Simulation summary

B2GP-PLYP-D3(BJ)//ωB97X-D3(BJ) predicts that the gas-phase electron-impact dissociative ionization e + AlF₂Br → AlFBr⁺ + F + 2e (remark: not checked against measurements) has a thermochemical onset at 0 K of 14.55 eV.

HSE06 on r2SCAN geometries predicts that an O atom (bonded to 2 Ga and 1 Zn; 3.32 Å from the defect) at an O vacancy holding two H (charge +2; as one H on metal and a hydroxyl; the missing O was bonded to 2 In and 2 Ga; nearest metals Ga at 1.8 Å, In at 2.0 Å, Ga at 2.4 Å, In at 2.6 Å and In at 3.7 Å) in melt-quenched amorphous InGaZnO₄ (quench rate 270 K/ps) (remark: such values missed their lab check; a learned potential made the glass) has a ¹⁷O QCC (C_Q) of 5.31 MHz.

transition-state theory on optB88-vdW//r2SCAN+rVV10 predicts that the reaction MoO2Cl* + H2 → MoHOCl(OH)* on amorphous MoO3 with 4.1 OH per nm² (a model of molybdenum's native oxide), carrying the product of O-H* + MoO2Cl2 → O-MoO2Cl* + HCl (1.46 nm² slab cell, gas phase at 10 Pa) (remark: not checked against measurements; one patch of a glass that a learned potential made; the precursor's own reaction is doubtful) has a log10 of the first-order rate constant for reaction of the adsorbed species, in s⁻¹, at 250 °C of -5.6.

r2SCAN+rVV10 gives the reaction MoF6 → MoF5* + F* at a full inhibitor layer of aniline (bound by aniline → C6H6N* + ½ H2; 4.5 per nm²) on pristine TiN(100) (1.78 nm² of surface per supercell) (remark: not checked against measurements) a reaction energy from the separated reactants to the adsorbed products of -2.38 eV.

CCSD(T)//PBE0-D3(BJ) predicts that the gas-phase reaction As(OiPr)3 → As(OH)(OiPr)2 + propene (remark: not checked against measurements) has an enthalpy of activation at 298 K (one step) of 246.8 kJ/mol.

r2SCAN-D4/SMD//B3LYP-D4 predicts that the aqueous cleavage of the In-N bond of [In(OH)3-NH2]⁻ (a cluster model of InN in an alkali) by HF with H3O⁺ (with 3 extra waters treated explicitly, 1 mol L⁻¹ preassembled etchant, metal first coordinates the incoming group) (remark: this method missed its lab check; includes the metal's uptake of water; the metal may hold too few waters) has a Gibbs energy change ΔG for forming the prereaction complex from the separated reactants at 25 °C of -175.3 kJ/mol, a free energy of the In–F bond-forming transition state TS1 relative to the isolated reactants at 25 °C of -146.3 kJ/mol, a free energy at 25 °C of the intermediate with the bond unbroken and a new non-aqua ligand on the metal centre, relative to the isolated reactants of -180.2 kJ/mol, a Gibbs free energy of TS2 (In–N bond cleavage) relative to the separated reactants at 25 °C of -131.3 kJ/mol and a G(product complex) − G(separated reactants) at 25 °C of -161.7 kJ/mol.

B3LYP-D4/C-PCM gives the third transition state in the aqueous cleavage of the Ge-O bond of Ge(OH)3-OSiH3 (a cluster model of SiGe's oxide) by two HF (3 further explicit waters, etchant at 1 mol/L, its parts already together, associative path; at this point: Ge-F forms and H transfer) a Ge-O bond distance (bond to the leaving group) of 1.811 Å, an abs(ν_imag) of 142 1/cm, a r(Ge–F, forming) of 2.312 Å and an attack angle relative to the bond to the leaving group of 81 degrees.

optB88-vdW//rev-vdW-DF2 gives CH3CCHCCH2 adsorbed on Al/Ir-terminated IrAl(110) (remark: the same calculation in rev-vdW-DF2 missed its lab check) a formation energy relative to CH₄(g) and H₂(g) of 4.85 eV.

ωB97M-V//ωB97X-D3(BJ) gives the Br⁻ + HfOBr⁺ ion-pair channel of gas-phase HfOBr₂ under electron impact (remark: not checked against measurements) a thermochemical onset at 0 K of 8.66 eV.

RPBE predicts that the Σ75 (7-51)[11-2] symmetric tilt grain boundary in fcc Cu (remark: not checked against measurements) has a work of separation into two free surfaces of 2.19 J/m^2.

optB88-vdW//rev-vdW-DF2 gives the reaction NbH3Cp2* → NbH2Cp2* + H* on Si-terminated NbSi2(10-12) (remark: the same calculation in rev-vdW-DF2 missed its lab check; the surface itself rearranges) a transition-state energy relative to the adsorbed reactant of 0.42 eV and an ETS relative to the gas-phase reactant of -1.13 eV.

DFT (r2SCAN) predicts that an O atom (bonded to 2 Ga and 1 Zn; 3.84 Å from the defect) at an O vacancy holding two H (charge +2; as one H on metal and a hydroxyl; the missing O was bonded to 2 In and 2 Ga; nearest metals Ga at 1.8 Å, Ga at 2.2 Å, In at 2.4 Å, In at 2.5 Å and Zn at 3.5 Å) in a-In–Ga–Zn–O with cation ratio In:Ga:Zn = 4:2:3 (remark: not checked against measurements; a learned potential made the glass; without the cell's charged background, about 0.2 eV higher per unit of positive charge; with the core hole its sign may differ) has an initial-state oxygen 1s core-electron binding energy minus its mean value in the film without defects of -0.06 eV and a ΔEB(O 1s, initial state) with respect to the same site in the defect-free cell of 0.06 eV.

optB88-vdW//rev-vdW-DF2 predicts that the reaction TiCl₄* + AlH₂* → AlH₂Cl* + TiCl₃* on the Al-terminated Al₃Ti(110) surface (remark: the same calculation in rev-vdW-DF2 missed its lab check) has an activation barrier from reactants adsorbed at infinite separation of 0.38 eV.

transition-state theory on r2SCAN+rVV10 predicts that the reaction RuEt(CO)2* + H2 → RuH(CO)2* + C2H6 (with further changes of bonds) on Si(100)-(2×1), with one H on each dimer atom, carrying the product of Si-H* + RuCpEt(CO)2 → Si-RuEt(CO)2* + CpH (1.18 nm² cell, gas at 10 Pa) (remark: not checked against measurements; a lower path may exist; includes a rearrangement of the surface; other bonds change too) has a base-10 logarithm of the per-site net rate in s⁻¹ at 150 °C, assuming no competing reactions of 2.7, a base-10 logarithm of the per-site net rate in s⁻¹ at 250 °C, assuming no competing reactions of 2.7, a base-10 logarithm of the per-site net rate in s⁻¹ at 350 °C, assuming no competing reactions of 2.7 and a base-10 logarithm of the per-site net rate in s⁻¹ at 450 °C, assuming no competing reactions of 2.7.

RPBE//rev-vdW-DF2 gives cyclo[CH(SiH2)CHCHCHCH] adsorbed on Si-terminated C49-TiSi2(021) (axes a < c < b) (remark: the same calculation in rev-vdW-DF2 missed its lab check) a formation energy referenced to gas-phase SiH₄, CH₄ and H₂ of 6.76 eV.

r2SCAN-D4//ωB97X-D3(BJ) gives the gas-phase dissociative electron attachment e⁻ + ReO2Cl3 → ReOCl3⁻ + O (remark: not checked against measurements) a thermochemical onset at 0 K of 2.57 eV.

r2SCAN ΔSCF on r2SCAN+rVV10 geometries predicts that a Cl atom (bonded to Si of the surface) of reacted AlMe2Cl (split into Al (on N), 2 × CH3 (on Si) and Cl (on Si)) on pristine β-Si₃N₄(0001) (adsorption density 0.67 nm⁻²) (remark: not checked against measurements; the surface is metastable, as it has a lower form; other products may be lower) has a core-level Cl 2p3/2 binding-energy shift (relative to Cl bonded to Al in gaseous AlMe2Cl) of -0.28 eV, an initial-state part of the Cl 2p3/2 shift (relative to Cl bonded to Al in gaseous AlMe2Cl) of 1.13 eV and a final-state (screening) part of the Cl 2p3/2 shift (relative to Cl bonded to Al in gaseous AlMe2Cl) of -1.41 eV.

r2SCAN+rVV10 predicts that Ti-doped wurtzite Al₀.₆₇Sc₀.₃₃N with Ti on 6.25% of cation sites and charge-compensating vacancies on 2.08% of cation sites (zero pressure, single Al₂₈Sc₁₆Ti₃N₄₈ SQS realization, uniform (no nucleation or domain walls) switching through the layered hexagonal structure) (remark: this method missed its lab check; real films switch at far lower fields) has an intrinsic coercive field from max. dE/dP along the path, forward switching of 7.3 MV/cm and an intrinsic coercive field from the maximum slope of the switching path, backward of 6.7 MV/cm.

DFT (PBEsol) predicts that randomly placed interstitial H atoms in Ta in Im-3m (12.0 per 100 lattice sites) has a typical nearest-neighbor distance d(H–H) of 3.12 Å, a typical separation of H from its nearest Ta neighbour of 1.90 Å and a typical nearest-neighbor distance d(Ta–Ta) of 2.80 Å.

harmonic transition-state theory on optB88-vdW//rev-vdW-DF2 predicts that the reaction RuO(Me-amd)* → Ru(Me-amd)* + O* on Ru(10-11) (Me-amd: N,N'-dimethylacetamidinate) (remark: the same calculation in rev-vdW-DF2 missed its lab check on barriers) has a log10 of the forward rate constant in s⁻¹ at 200 °C of 9.6, a log10 of the forward rate constant in s⁻¹ at 300 °C of 10.2, a log10 of the forward rate constant in s⁻¹ at 400 °C of 10.6 and a lg(k_rev/s⁻¹) at 300 °C, site-normalised, unit coverages of 9.9.

HSE06 on r2SCAN geometries predicts that an In atom (neighbours O at 2.05, 2.06, 2.16, 2.25 and 2.42 Å; nearest metal Ga at 3.04 Å; 2.44 Å from the defect) at an O vacancy (charge +1; the missing O was bonded to 3 In; nearest metals In at 2.0 Å, In at 2.0 Å, In at 2.4 Å, Ga at 3.2 Å and In at 3.5 Å) in amorphous In-Ga oxide (In:Ga = 1:1) (remark: not checked against measurements; a learned potential made the glass; this method's Ga and In couplings were 30 to 70% too small in two measured radicals; the isotropic part lacks core polarization; this form is never the stable one in HSE06) has a ¹¹⁵In isotropic hyperfine coupling constant of 223 MHz, a ¹¹⁵In HFCC (smallest-magnitude principal component) of 216 MHz, a ¹¹⁵In hyperfine interaction along the principal axis of second-strongest coupling of 218 MHz and a largest-magnitude principal value of the ¹¹⁵In hyperfine tensor of 234 MHz.

rev-vdW-DF2 gives a cycloocta-1,5-diene adlayer on Rh(111) (1.01 nm² cell, cod: 1,5-cyclooctadiene) (remark: a forced packing, past saturation) a work function Φ at 4.0 nm⁻² of 4.31 eV and a mean net charge per adsorbate from Bader analysis, coverage 4.0 per nm² of -0.17 e.

ωB97M-V/C-PCM//B3LYP-D4 gives the aqueous cleavage of the Si-O bond of Si(OH)3-OGa(OH)2(H2O) (a cluster model of a silicate of Ga) by HF with H3O⁺ (3 further explicit waters, etchant at 1 mol/L, its parts already together, associative path) (remark: this method missed its lab check; includes the metal's uptake of water; the metal may hold too few waters; forms with a further bridge, which can be much lower, were left out) a Gibbs energy change ΔG for forming the prereaction complex from the separated reactants at 25 °C of -17.8 kJ/mol, a G(TS1) − G(separated reactants) for Si–F bond formation with H transfer at 25 °C of 41.7 kJ/mol, a Gibbs free energy at 25 °C of adduct intermediate Int1 referenced to the infinitely separated reactants of 30.3 kJ/mol, a relative Gibbs energy of TS2 (2 H transfers, 25 °C, separated reactants = 0) of 27.7 kJ/mol, a Gibbs free energy of the second intermediate (adduct) relative to the separated reactants at 25 °C of 2.0 kJ/mol and a ΔG‡ of TS3 (step with 2 H transfers) with respect to the separated reactants at 25 °C of 18.0 kJ/mol.

scalar-relativistic r2SCAN gives an isolated pair of neutral C and Fe atoms (lowest electronic state found, positive if the Fe end is positive) a μ(R = 0.35 Å) of -3.61 D, a μ(R = 0.4 Å) of -4.07 D, a μ(R = 0.45 Å) of -1.71 D, a μ(R = 0.5 Å) of -2.03 D, a μ(R = 0.6 Å) of -1.76 D and a μ(R = 0.7 Å) of -0.05 D.

HSE06 on r2SCAN geometries predicts that glide by [101̄] on the (101) slip plane of titanium dioxide (TiO₂) in P4₂/mnm, No. 136 (cut between adjacent atomic planes with a spacing of 0.76 Å) (remark: not checked against measurements; the crystal is soft or unstable, so it depends on the cell's height) has an unstable stacking-fault energy, also relaxed sideways of 1810 mJ/m².

r2SCAN + T-matrix and Boltzmann transport predicts that an O_{Ge} center in diamond-cubic germanium in Fd3̄m, No. 227 (1×10²⁰ cm⁻³ defects in the -2 charge state, O displaced on relaxation into an interstitial–vacancy-like pair, without phonon–carrier scattering) (remark: this method missed its lab check on dopants that give free carriers; rough, as its electronic state depends on the k-points; rough, as an atom is too loosely held to be harmonic; sensitive to a small gap between the defect's levels) has a lattice thermal conductivity κL at 200 K of 29.9 W/m-K, a lattice thermal conductivity κL at 400 K of 19.1 W/m-K and a lattice thermal conductivity κL at 600 K of 14.4 W/m-K.

DFT (r2SCAN) gives the Cu interstitial at a (110) APB in indium arsenide (InAs) in F4̄3m, No. 216 (with an in-plane translation away from the ideal structure, q = +1) a net atomic charge of Cu from Bader analysis, lowest-energy site in the fault of 0.19 e, a nearest-neighbour distance of Cu at the lowest-energy site in the fault of 2.489 Å, a Bader charge on Cu in the bulk-like region far from the fault of 0.21 e and a shortest bond length of Cu in the bulk-like region away from the fault of 2.495 Å.

PBE0-D3(BJ)/SMD//B3LYP-D4 predicts that the aqueous cleavage of the Si-N bond of Si(OSi(OH)3)(OH)2-NHSiH3 (a cluster model of nitride with silica on it) by acid hydrolysis with H3O⁺ (associative pathway, 3 additional explicit waters, etchant concentration 1 mol/L) (remark: this method missed its lab check; ωB97M-V's Si-N barriers are far below those from measured etch rates) has a Gibbs free energy barrier at 25 °C (largest rise from the reactants or any preceding minimum) of 38.7 kJ/mol and a base-10 logarithm of the per-bond Eyring rate in s⁻¹ at 25 °C and an etchant concentration of 1 mol L⁻¹ of 6.0.

PBE0-D3(BJ)//ωB97X-D3(BJ) gives the gas-phase dissociative ionization e⁻ + IrOF2 → IrF2 + O⁺ + 2 e⁻ (remark: not checked against measurements; includes a large, rough spin-orbit shift) a thermochemical onset at 0 K of 17.94 eV.

HSE06-D3//r2SCAN+rVV10 predicts that NiCp2 adsorbed on fluorinated monoclinic HfO2(-111), with 18.3 F per nm² (coverage 0.76 per nm², intact) (remark: not checked against measurements; the surface is metastable, as it has a lower form; a bond of the surface opens) has an adsorption energy, negative when adsorption is favourable of -0.75 eV.

r2SCAN-D4//ωB97X-D3(BJ) predicts that electron-impact cracking of InH₂(PH₃) gas to InH₂⁺ + PH₃ + 2e⁻ (remark: not checked against measurements) has a thermochemical onset at 0 K of 7.19 eV.

rev-vdW-DF2 gives substitutional Ge on the Ga site in freestanding GaSe monolayer (remark: a lower bound, as the guest's own compounds aren't counted; not checked against measurements) an E^f(q = 0) at the Ga-rich limit, Ge chemical potential set by bulk Ge in the diamond structure of 1.62 eV and an E^f(q = 0) at the Se-rich limit, Ge chemical potential set by bulk Ge in the diamond structure of 0.56 eV.